Calculated properties

rhombohedral LaAlO3 (R-3c), Hf on Al's site next to N on O's site, charge 0, C1 symmetry by HSE06 at r2SCAN's lattice (remark: the structure changed as it relaxed) → d(N–Al) at the defect 1.861 Å